First-principles data

formula; space group; case; method; remark; result
Ba2MnO4; I4/mmm; (100) surface, 9.8 Å film; DFT (r2SCAN); not the ground state; electron work function 3.5 eV
HfIn2; P4/mmm; Hg on the In site, 1-in-16 replacement; DFT (LDA); -; mean density of states in a window of roughly ±0.4 eV centred on EF 0.719 states/eV per atom
K4AgAu3Zr2S8; C2; -; PET-OMat-S (machine-learned potential); doubtful: the cell and its end members may not have kept one structure; formation energy referenced to the C222 phases of K2Ag2ZrS4 and K2Au2ZrS4 0.286 meV per atom
Fe6CoGe; P4/mmm; neutral vacancy on the Fe sublattice (site 1 of 3), cell size N_atoms = 32; PBEsol+DMFT; -; "largest screened d-shell local moment in the paramagnetic phase 2.184 Bohr magnetons; max. d-shell μ_inst 2.511 Bohr magnetons"
NbSnS2Se2; P-3m1; Sb on the Sn site, 1-in-4 replacement; optB88-vdW; doubtful: it includes the strain energy of another functional's geometry; substitution energy 1.0 eV
2H-NbSe2; P63/mmc; Te on the Nb site, 1-in-8 replacement; rVV10; -; mean density of states in a window of roughly ±0.4 eV centred on EF 0.639 states/eV per atom
TiRuFeGe; F-43m; -; PET-OMat-S (machine-learned potential); -; lowest optical-branch frequency at the BZ center (negative for an imaginary mode) 215.1 1/cm
PtCu3; R-3m; -; DFT (r2SCAN); -; "lattice parameter along the a axis 2.659 angstrom; length of lattice vector c 49.85 angstrom"